Calculated properties

At the r2SCAN level, PdSb2 (Pa-3) shows a bulk modulus B0 of 96 GPa.
According to DD-RSH-CAM with spin-orbit coupling, silicon monoselenide (Cmc21) has a calculated energy by which the lowest direct gap exceeds the band gap with the DD-RSH-CAM functional of 0.09 eV.